{"compound": "I3Cl", "space_group": "P-1", "method": "r2SCAN+D4", "density [g cm⁻³]": 4.32, "E_compound − E_competing phases [meV atom⁻¹]": 38}
{"compound": "LiLuGe₂O₆", "space_group": "P-31c", "method": "HSE06 hybrid DFT", "calculated bandgap [eV]": 6.12}